DFT results

With ωB97X-D3(BJ), we obtain for the transition state of the gas-phase reaction Ru(dmbd)(CO)2 + cyclo[NHSiH2NHSiH2] → RuH(cyclo[NSiH2NHSiH2])(dmbd)(CO)2 (singlet path; second reactant: a molecular model of a silazane ring of two Si; surface modeled: silicon nitride; dmbd: 2,3-dimethylbutadiene) a magnitude of the imaginary frequency of 1097 cm-1 and a total Hirshfeld charge on the first reactant's atoms of 0.29 e.
Calculations on the transition state of the gas-phase ligand exchange Ir(acac)(CO)2 + SiH2Cl2 → IrH(CO)2 + SiHCl2OC(CH3)(CHC(CH3)(O)) (singlet path; acac: acetylacetonate) with ωB97X-D3(BJ) yield a magnitude of the imaginary frequency of 84 cm-1, a Ir-Si distance (additional bond between the two reactants) of 2.83 Å, a Ir-Si Mayer bond order (additional bond between the two reactants) of 0.17 and a total Hirshfeld charge on the first reactant's atoms of 0.15 e.
With ωB97X-D3(BJ), we obtain for the activated complex of the gas-phase reaction in which SiHCl3 silylates WF6 to yield W(SiCl3)F5 and HF (on the S = 0 spin surface) a magnitude of the imaginary frequency of 946 cm-1, a W-H distance (additional bond between the two reactants) of 2.01 Å, a W-H Mayer bond order (additional bond between the two reactants) of 0.17 and a total Hirshfeld charge on the first reactant's atoms of -0.08 e.
Calculations on the transition state of the gas-phase ligand metathesis of Rh(CH2CHCH2)3 with BH3 yielding RhH(CH2CHCH2)2 and BH2CH2CHCH2 (2-step reaction in the singlet state, step 2) with ωB97X-D3(BJ) yield a magnitude of the imaginary frequency of 94 cm-1 and a total Hirshfeld charge on the first reactant's atoms of 0.03 e.
With ωB97X-D3(BJ), we obtain for the TS of the protolysis SiH2Cl2(g) + HCl(g) → SiHCl3(g) + H2(g) (on the S = 0 spin surface) a magnitude of the imaginary frequency of 922 cm-1, a Si-H distance (additional bond between the two reactants) of 1.79 Å, a Si-H Mayer bond order (additional bond between the two reactants) of 0.21 and a total Hirshfeld charge on the first reactant's atoms of 0.12 e.
With ωB97X-D3(BJ), we obtain for the transition state of the gas-phase protolysis MoCp(CO)2(NO) + HCl → MoCl(CO)2(NO) + CpH (singlet path) a magnitude of the imaginary frequency of 1164 cm-1 and a total Hirshfeld charge on the first reactant's atoms of 0.26 e.
Calculations on the activated complex in the gas-phase addition reaction between WOCl4 and CH3OH that gives W(CH3O)(OH)Cl4 (on the S = 0 spin surface) with ωB97X-V yield a magnitude of the imaginary frequency of 1408 cm-1 and a total Hirshfeld charge on the first reactant's atoms of -0.11 e.
With ωB97X-D3(BJ), we obtain for the abstraction saddle point of the gas-phase reaction AlCl3 + CH3 → AlCl2 + CH3Cl (doublet-state reaction) a magnitude of the imaginary frequency of 564 cm-1, a Al-C distance (additional bond between the two reactants) of 3.93 Å, a Al-C Mayer bond order (additional bond between the two reactants) of 0.18, a total Hirshfeld charge on the first reactant's atoms of -0.11 e and a net spin population on the first reactant's atoms of 0.63.
With ωB97X-D3(BJ), we obtain for the transition state of the gas-phase oxidative addition Ir(MeCp) + CH4 → IrH(MeCp)(CH3) (singlet path, step 2 of 2) a magnitude of the imaginary frequency of 185 cm-1, a Ir-H distance (additional bond between the two reactants) of 1.97 Å, a Ir-H Mayer bond order (additional bond between the two reactants) of 0.20 and a total Hirshfeld charge on the first reactant's atoms of -0.12 e.
With ωB97X-D3(BJ), we obtain for the gas-phase RhCl(CO)2 + NH3 → RhH(NH2)Cl(CO)2 oxidative addition transition state (on the S = 0 spin surface) a magnitude of the imaginary frequency of 870 cm-1 and a total Hirshfeld charge on the first reactant's atoms of 0.08 e.
Calculations on the transition state of the gas-phase reaction Si(CH3)3(NHSi(CH3)3) + SiH3OH → Si(CH3)3(OSiH3) + Si(CH3)3(NH2) (singlet path; second reactant: a molecular model of a lone silanol, in its smallest model; surface modeled: silica) with ωB97X-D3(BJ) yield a magnitude of the imaginary frequency of 205 cm-1 and a total Hirshfeld charge on the first reactant's atoms of 0.34 e.
Calculations on the [MoOCl4···SiF(OSiH3)3]‡ transition state on the gas-phase pathway to MoOCl3F + SiCl(OSiH3)3 (singlet path; second reactant: a molecular model of a fluoride; surface modeled: silica) with ωB97X-D3(BJ) yield a magnitude of the imaginary frequency of 92 cm-1 and a total Hirshfeld charge on the first reactant's atoms of 0.24 e.